First-principles data

- Ru diffusion along the coincidence interface of Cu(111) with Ti(0001), 4:3 interface supercell, azimuthal rotation 30°, misfit strain of -0.6% and -0.6% taken up by Ti: r2SCAN (remark: this method missed its lab check; an idealized interface; metastable, as the host can rebuild around the defect) migration barrier of the pair of substitutional Ru and a vacancy on Cu sites (along [-101]) 1.12 eV, migration barrier of the pair of substitutional Ru and a vacancy on Cu sites (along [1-21]) 1.12 eV
- Ru diffusion along the coincidence interface of Cu(111) with two sheets of graphene, 12:13 surface unit cell match, twist angle 16.1°, graphene strain -1.5% and -1.5%: rev-vdW-DF2 (remark: the same calculation in r2SCAN missed its lab check; an idealized interface) migration barrier of the pair of substitutional Ru and a vacancy on Cu sites (along [-101]) 1.11 eV, migration barrier of the pair of substitutional Ru and a vacancy on Cu sites (along [1-21]) 1.11 eV, migration barrier of the Ru interstitial or interstitialcy (along [-101]) 1.16 eV, migration barrier of the Ru interstitial or interstitialcy (along [1-21]) 1.16 eV